substitutional Ir at a top-layer Si site of the Si-terminated NbSi2(10-12) surface, Ir moves off-site on relaxation; rev-vdW-DF2; perpendicular height of iridium measured from the outermost atoms of the clean surface: 0.07 Å; off-centre displacement of the iridium atom: 1.42 Å; Ir–Si NN distance: 2.29 Å; Ir–Nb NN distance: 2.60 Å; Bader charge of the iridium atom: -1.49 e; Δr_max (host atoms): 0.42 Å